Simulation summary

Formula  Space group  Functional  Mean atomic volume [A^3/atom]
Zn2HfSnN4  Pc  PBEsol  13